Simulation summary

| Compound | System | Functional | Remark | Bader atomic charge Q of the attacked silicon centre [e] | Bader charge on the leaving O atom [e] | net atomic charge of the molecule's F from Bader analysis [e] | Bader charge on the transferred H atom [e] |
|---|---|---|---|---|---|---|---|
| non-crystalline La₂Si₂O₇ | reaction Si-O + HF → Si-F + H-O of one molecule with one Si-O bond, at one 1.66 Å bond picked as typical, with the attacked Si bonded to 4 O, and the leaving O to 2 Si at an angle of 118° to the bond, with the molecule beside it, before it reacts | r2SCAN+rVV10 | a learned potential made the glass; other bonds change too | 3.22 | -1.63 | -0.81 | 0.74 |